Within DFT-PBEsol, a substitutional Re impurity at the Al site (Re_Al) in NiAl (nickel monoaluminide) (Pm-3m, #221) (remark: it's magnetic in only some functionals) is found to have a local magnetic moment of the Re defect atom along the cell's of 0.00 μB.
A Re substitutional (Re_Au) in Au (gold) (Fm-3m, #225) was studied in RPBE (remark: it's magnetic in only some functionals), where its local magnetic moment of the Re defect atom along the cell's equals 1.77 μB.